DFT results

Crystal, Space group, Case, Theory, Remark, Result
alpha-aluminum(III) oxide, -, "(C_O + Va_O) complex, total magnetization (μB): 1 for q = +3, 0 for q = +2", HSE06 hybrid DFT, it has rearranged away from the named sites; one charge is never the lowest (negative U); such energies were too low in their lab check, "vertical photoluminescence energy for electron capture at charge +3 4.36 eV; vertical absorption energy for exciting an electron from the defect at charge +2 to the conduction band 7.47 eV; photon energy of vertical emission on hole capture at charge +2, if radiative 0.64 eV; vertical optical transition energy for hole ionization at q = +3 3.75 eV"
inward diffusion of Cl at the Co/Si-terminated CoSi(100) surface, -, "1.3 Cl atoms/nm², from its most stable site on the surface to that 2.15 to 4.3 Å deep", BEEF-vdW on rescaled rev-vdW-DF2 geometries, not checked against measurements; a lower route may have been missed; the saddle leads to a state with a displaced host atom, overall activation barrier Ea (not ZPE-corrected) 9.91 eV
transition state for the protolysis reaction ZrCl4 + HN(CH3)2 → Zr(N(CH3)2)Cl3 + HCl in the gas phase, -, singlet pathway, ωB97X-D3(BJ), -, length of the Zr-Cl bond being cleaved 3.06 Å; Mayer bond index of the breaking Zr···Cl bond 0.26; length of the H-N bond being cleaved 1.93 Å; Mayer bond index of the breaking H···N bond 0.05; bond-forming Zr···N distance 2.01 Å; Zr–N Mayer bond order (forming bond) 0.97
intermediate in the aqueous oxidation of the Si-P bond of SiH2(OH)-PH2 (a cluster model of phosphorus-doped silicon) by ClO⁻, -, "3 further explicit waters, etchant at 1 mol/L, multistep oxidation; at this point: adduct", B3LYP-D4/C-PCM, -, Si–P(leaving group) distance 2.292 Å
hexagonal La2O3, P-3m1, "Fe on La's site, charge 0, spin 5/2, about C3v symmetry", r²SCAN on HSE06 geometries, -, total iron spin population 4.06 electrons; total lanthanum spin population 0.04 electrons; total oxygen spin population 0.89 electrons
α-cristobalite SiO2(101) with 4.9 single silanols per nm², -, "reaction O-Al(iBu)2* + H2O → O-Al(iBu)(OH)* + isobutane (co-reactant's ligand exchange; following O-H* + Al(iBu)3 → O-Al(iBu)2* + isobutane; the grafted Al is bonded to one O and one OH of the surface), 1.63 nm² cell", r²SCAN+rVV10, -, "TS bond length of the new Al-O bond 1.83 Å; TS bond length of the new H-O bond 1.42 Å; TS bond length of the new H-C bond 1.41 Å; interatomic O-H distance at the TS for the shorter of two bonds that break 1.05 Å; transition-state O-H bond length, longer of the two bonds broken 1.25 Å; saddle-point distance R(Al···C) of the bond broken in the reaction 2.10 Å"
"As dangling bond backed by one each of As, Ga and In, with an S atom added, near the interface of Al2O3 on As-terminated In0.5Ga0.5As(001)", -, "0.9 Å beneath the top (001) surface of In0.5Ga0.5As, As-terminated, in contact with Al2O3, interface 1", r2SCAN meta-GGA, one site in one model; shallow levels aren't counted; a lower structure may be missing; the passivant also bonds to other atoms, stable charge state across the In0.5Ga0.5As band gap -1 e
wurtzite ZnO with Li on 16.7% of the cation sites and Ga on 16.7% of the cation sites, -, "stress-free, one quasi-random Zn32Li8Ga8O48 cell", r²SCAN+rVV10, -, ECN of Zn 3.8; average bond distance of Zn to its bonded neighbors 1.958 Å; ECN of Li 3.8; average bond distance of Li to its bonded neighbors 1.942 Å; ECN of Ga 3.9; average bond distance of Ga to its bonded neighbors 1.858 Å
"amorphous mixed oxide of indium, gallium and zinc in the atomic proportions 1:1:2", -, "Ga atom (bonded to 4 O; 3.25 Å from the defect) at an O vacancy holding one H (charge +1; as H on metal; the missing O was bonded to 2 In and 2 Zn; nearest metals Zn at 1.7 Å, In at 2.2 Å, In at 2.5 Å, Zn at 2.7 Å and Ga at 3.2 Å)", LAK on r²SCAN geometries, such values missed their lab check; a learned potential made the glass, NQCC C_Q for Ga-71 15.0 MHz
CH3CH2O adsorbed on Rh(111) precovered with 3.0 CH2CHCH2 per nm², -, 1.01 nm² cell, rev-vdW-DF2, this method missed its lab check on clean surfaces, "energy of formation from CH4(g), H2O(g) and H2(g) 1.38 eV; ΔE_ads relative to the clean surface (positive = weaker adsorption) 0.19 eV"
CoCl2 on CoSi2(111) with Si termination and an Cl precoverage of 9.0 per nm², -, simulation cell of 1.12 nm² in the surface plane, rev-vdW-DF2, "the surface itself rearranges; the layer rearranges into a higher form than its reference, and a lower one may exist; an adsorbed state may be short-lived; may include a further rebuilding of the surface", net charge of the adsorbed species by Bader analysis -0.85 e; work function shift upon adsorption 0.06 eV; highest-frequency harmonic mode of the adsorbate 373 cm⁻¹
an extra Co atom in amorphous Ge2As3Se5, -, "charge +2, Fermi level at mid-gap, mean over cells' lowest sites", PBEsol on r²SCAN geometries, not checked against measurements; a learned potential made the glass; the guest binds to a flaw of the glass in some cells, solution energy referenced to bulk Co 0.77 eV; solution energy (atomic Co reference) -5.05 eV
"Ru(0001), with a quarter layer of O in hcp hollows (2×2)", -, "surface Ru atom (bonded to 9 Ru, and to Cl of the adsorbate; 1.2 Å below the adsorbate-free surface's top heavy atom; one of 2 alike) beside intact adsorbed NbCl5, coverage 0.99 per nm²", r²SCAN ΔSCF on r²SCAN+rVV10 geometries, "its lab check passed, but had no case like this", "Ru 3d5/2 core-level binding energy relative to EF (calibrated against one experimental peak) 279.64 eV; Ru 3d5/2 relative binding energy (substrate line set to zero) -0.35 eV; Ru 3d5/2 CLS in the initial-state approximation, relative to the substrate peak -0.31 eV; final-state contribution to the Ru 3d5/2 core-level shift relative to the substrate peak -0.04 eV"
reduced-density amorphous InGaZnO4 (ρ = 5.24 g cm⁻³), -, "Zn atom (neighbours O at 1.87, 1.88 and 1.90 Å; nearest metal Ga at 2.83 Å; 2.78 Å from the defect) at an O vacancy holding one H (charge 0; as H on metal; the missing O was bonded to 2 Ga and 1 Zn; nearest metals Ga at 2.1 Å, Ga at 2.5 Å, Zn at 2.7 Å, Ga at 3.4 Å and In at 3.4 Å)", LAK on r²SCAN geometries, a learned potential made the glass; this form is never the stable one in HSE06, s-orbital spin population in the atom's PAW sphere -0.002 electrons; p contribution to the atom's net spin in its projector augmented-wave (PAW) sphere -0.002 electrons; l = 2 spin population in the atom's PAW augmentation sphere 0.002 electrons
amorphous indium zinc oxide with an atomic In:Zn ratio of 2:1, -, "In atom (bonded to 6 O at 2.07 to 2.45 Å), defect-free quenched configuration #3", r2SCAN meta-GGA, "such values missed their lab check, which had only other elements; a learned potential made the glass; the sign means little, as η is near 1", C_Q(¹¹⁵In) -204 MHz; η (EFG) 0.98
zinc-blende InP, F-43m, "C on P's site next to O on P's site, charge 0, Cs symmetry, local vibrational mode: the 2nd highest of 6", r2SCAN meta-GGA, the structure may be metastable in r2SCAN, "harmonic wavenumber 529 cm⁻¹; harmonic vibrational frequency (64-site supercell, single k-point) 527 cm⁻¹; ω_harm (¹²C → ¹³C at the defect's C) 509 cm⁻¹"
reactant complex of the gas-phase ligand exchange Mo((CH3)3CN)2(N(CH3)2)2 + SiH2Cl2 → MoH((CH3)3CN)2(N(CH3)2) + SiHCl2N(CH3)2, -, spin singlet, PBE0-D3(BJ)//ωB97X-D3(BJ), not checked against measurements, relative enthalpy at 298 K (vs. separated reactants) -34.4 kJ mol⁻¹
amorphous gallium zinc oxide with an atomic Ga:Zn ratio of 2:1, -, "O atom (neighbours Ga at 1.80 Å (which has 4 O), Ga at 1.81 Å (4 O), Zn at 2.01 Å (4 O)), defect-free, melt-quenched sample 3, broadened by 1 eV, energy scale aligned to the experimental peak of ZnO", r²SCAN with a full core hole, such values missed their lab check; a learned potential made the glass, "O K-edge absorption onset at a cross section of 0.25 Mb 532.86 eV; intensity-weighted mean energy of the O K-edge absorption (528–548 eV) 538.94 eV; location of the 1st of 3 maxima in the O K-edge absorption cross-section 535.2 eV; O K-edge NEXAFS peak energy (2nd peak out of 3) 537.6 eV; E_peak (O K-edge absorption, peak 3 of 3) 544.3 eV"
rock salt magnesium monoxide, -, "(Li_Mg + N_O) complex, charge -1, spin 1/2, about C4v symmetry, nucleus: O with 6 Mg at 2.07 to 2.13 Å, 3.01 Å from the atom with the most spin, mean of 4 alike", PBEsol on HSE06 geometries, -, ¹⁷O A_iso 1.86 MHz; anisotropic part b of the ¹⁷O hyperfine interaction (A∥ = a_iso + 2b) -0.14 MHz; quadrupolar coupling constant χ of oxygen-17 0.38 MHz; Voronoi atomic spin population ρ -0.002 electrons
interstitial B at the metastable form of the coincidence interface of RuAl(110) with O-terminated α-quartz SiO2(0001), -, "one solute atom per 1.26 nm², matched at 10:6 surface cells, rotated by 0°, SiO2 strained by 1.1% and -1%", DFT (PBEsol), "the same calculation in r2SCAN missed its lab check; an idealized interface, with no sites tried inside the SiO2; the partner has distorted; the clean interface may be only metastable; it's nearly two separate defects in one place; may depend strongly on the coverage; the interface was relaxed in a higher electronic state; the conductor would break within itself first; the fracture surfaces are metastable; the bare oxygen-rich face may have a lower form", "solute-induced change in the work of separation per solute atom in the Rice-Wang model, solute on the RuAl side after fracture (negative = embrittling) 0.16 eV"
β-gallium sesquioxide, C2/m, "Mo_Ga defect, charge 0, spin 3/2, on the Ga site with 6 O at a mean 2.00 Å, about Cs symmetry, nucleus: Ga with 6 O at 1.93 to 2.08 Å, 3.09 Å from the atom with the most spin, mean of 2 alike", HSE06 hybrid DFT, -, ⁶⁹Ga quadrupole coupling constant -7.30 MHz; quadrupole asymmetry parameter 0.84; Voronoi atomic spin population ρ 0.008 electrons; s-orbital spin population in the atom's PAW sphere 0.007 electrons; l = 1 component of the spin population in the atom's PAW sphere 0.002 electrons; d contribution to the site's PAW-sphere spin magnetisation 0.001 electrons
monoclinic hafnium(IV) oxide, -, "(Va_Hf + Va_O) complex, O site with Hf coordination number 3 and average bond distance 2.08 Å, supercell moment 0 μB for charge 0, 1 μB for charge -1, metastable atomic arrangement for charge 0", HSE06 hybrid DFT, one charge is never the lowest (negative U); one vibration describes it poorly; such values missed their lab check, "effective phonon frequency ħΩ for charge state 0 in the 0/-1 configuration coordinate diagram 84 meV; S (q = -1, from the q = 0 geometry) 120; effective phonon frequency ħΩ for charge state -1 in the 0/-1 configuration coordinate diagram 32 meV"
interstitial O near the interface of amorphous Al2O3 on amorphous InGa3Zn2O8, -, "0.8 Å into the amorphous InGa3Zn2O8 from interface 1, bonded to 1 O + 1 Zn at charge +1, bonded to 1 Al + 1 Ga + 1 Zn at charge -2", HISS, one site in one model; shallow levels aren't counted; includes a wider rearrangement of the stack; the defect moves or rebonds away from this site; its depth differs with its charge, stable charge state at the VBM of amorphous InGa3Zn2O8 1 e; thermodynamically stable charge state for EF at the a-InGa3Zn2O8 CBM -2 e
polar orthorhombic (Pca21) HfO2 with Sc on 6.25% of the cation sites and compensating vacancies on 1.56% of the O sites, -, "clamped to the polar phase's (001) plane at -2% biaxial strain, in its own lowest orientation, one quasi-random Hf30Sc2O63 cell", r²SCAN+rVV10, -, volume per cation 33.03 Å^3; mean biaxial stress (tension positive) -1.2 GPa
surface reaction SiBr2I2_ads → SiBr2I_ads + I_ads on tetragonal MoSi2(110) terminated by both Mo and Si atoms, -, -, RPBE//rev-vdW-DF2, "the barrier may be too low, as DFT didn't follow the whole path", "forward barrier Ea,fwd, referenced to the adsorbed reactant 0.27 eV; transition-state energy referenced to the vapour-phase reactant -1.05 eV"
CH3CH(CH2)CH3* → CH3C(CH2)CH3* + H* on Al-terminated Al3Ta(110) with 17.2 Al/nm² preadsorbed, -, simulation cell of 1.4 nm² in the surface plane, rev-vdW-DF2, this method missed its lab check on clean surfaces' barriers, reverse activation barrier from the separately adsorbed products 0.68 eV
wurtzite BeO, P63mc, "F on O's site next to interstitial H, charge 0, Cs symmetry, local vibrational mode: the highest of 3, an asymmetric Be-H-Be stretch", r2SCAN meta-GGA, "rough, as the stretch pulls hard on its neighbours", change in harmonic wavenumber upon deuteration at the defect's H site -683.7 cm⁻¹; harmonic isotopic frequency ratio ω_H/ωD (D substituted for the H atom of the defect) 1.389
amorphous gallium zinc oxide with an atomic Ga:Zn ratio of 1:2, -, "Zn atom (with a share of the trapped electrons; neighbours O at 1.98, 2.04 and 2.23 Å; nearest metal Zn at 2.34 Å; 4.12 Å from the defect) at interstitial H (charge -1; as a hydroxyl; nearest metals Zn at 2.2 Å, Zn at 2.4 Å, Zn at 2.4 Å, Zn at 2.4 Å and Zn at 2.7 Å)", LAK on r²SCAN geometries, "such values missed their lab check; a learned potential made the glass; metals trap two of the electrons, and in HSE06 such forms are almost never as stable as charge +1; includes a lasting rearrangement of the glass", nuclear quadrupole coupling constant C_Q of ⁶⁷Zn 23.0 MHz; η (EFG) 0.85
otherwise clean GaSb(110) surface, -, "reaction SH* → S* + H* (decomposition of an adsorbed fragment; the group's H moves to a surface Sb atom that is three or more bonds from its site, and its S atom bonds to a surface Sb atom that is bonded to its site) at two bonded surface atoms (Ga-SH and Sb-H), 1.58 nm² slab cell", r²SCAN+rVV10, not checked against measurements, reaction energy 1.73 eV; reaction energy for forming the product at the most favorable site found 0.62 eV
otherwise H-covered Ge(001)-2×1, -, "reaction GeH3C4H9(g) → GeH2C4H9* + H* (dissociative adsorption) at the two atoms of one dimer (bare Ge and bare Ge), 2.56 nm² cell", RPBE//r²SCAN+rVV10, r2SCAN+rVV10 missed its lab check on barriers, "ΔE‡ (from the adsorbed state) 0.58 eV; relative energy of the transition state (zero = separated reactants) 0.65 eV; reverse barrier 1.57 eV; overall reaction barrier, maximum energy rise from any state to a subsequent state 0.65 eV"
isolated W adatom on Au(111) under 1.5% biaxial tensile strain, -, -, r²SCAN+rVV10, "this method missed its lab check on metal adatoms; the adatom is metastable, as it's lower once it enters or rearranges the surface", "adatom adsorption energy E_ads (gas-phase atom as zero, negative if bound) -3.254 eV"
AlMo3, Pm-3n, Pd_Al defect, r2SCAN meta-GGA, -, net Bader charge of palladium -0.97 e; μ(Pd) 0 Bohr magnetons; relaxation volume 1.4 Å^3; shortest palladium-molybdenum distance 2.77 Å